Calculated properties

SOGGA11 gives a neutral Au vacancy in Mg3Y3Au2Cu (P31m) (27-atom cell) a density of states N(E) averaged over approximately EF ± 0.4 eV of 0.778 states/eV per atom.